DFT results

| Compound | Space group | Functional | Result |
|---|---|---|---|
| orthorhombic LaNiCuZn$_2$ | Imm2, no. 44 | r2SCAN | NN Ni–Zn separation 2.45 Å; NN Cu–Zn separation 2.49 Å; NN La–Ni separation 3.07 Å |
| monoclinic C$_{13}$H$_{16}$N$_2$O$_4$ | P2$_1$, no. 4 | r2SCAN+rVV10 | NN H–O separation 0.98 Å; NN C–H separation 1.08 Å; NN C–O separation 1.24 Å; NN C–N separation 1.33 Å; distance between nearest carbon atoms 1.34 Å |
| orthorhombic Cs$_2$CoVS$_4$ | Fddd, no. 70 | r2SCAN+rVV10 | ΔE to next VB (same spin) 0.00 eV |
| Sr2Cu2CoO7 | P1 | HSE06 | calculated bandgap 0.0 eV |